DFT-r2SCAN gives an O atom (bonded to 2 In and 1 Ga at 1.86 to 2.12 Å) in amorphous 10:1:1 indium-gallium-zinc oxide (undefected host, quenched structure no. 7) (remark: such values missed their lab check; a learned potential made the glass) a ¹⁷O C_Q of 6.05 MHz and an asymmetry parameter η of the electric field gradient tensor of 0.36.
HSE06 on r²SCAN geometries gives an O atom (bonded to 3 In and 1 Ga; 3.07 Å from the defect) at an O vacancy (charge +2; the missing O was bonded to 3 In and 1 Ga; nearest metals In at 2.0 Å, In at 2.1 Å, Ga at 2.3 Å, In at 2.5 Å and Ga at 3.3 Å) in amorphous In-Ga mixed oxide with a molar In-to-Ga ratio of 1:1 (remark: such values missed their lab check; a learned potential made the glass) a ¹⁷O C_Q of -2.74 MHz.